## a-Ti₀.₅₀Si₀.₅₀/Si interface model 14 with As_Si in plane 4 (site 4, 4 Si in the first shell)
a tunnelling model on HSE06+SOC results
log10 of the specific contact resistivity in Ω·cm²: -9.45

## P for Si in plane 2 (site 1, with 4 Si as neighbours) at a contact of amorphous Ti0.50(Si,Ge)0.50 on Si0.5Ge0.5, sample 3
a tunnelling model on HSE06+SOC results
log10 of the specific contact resistivity in Ω·cm²: -9.10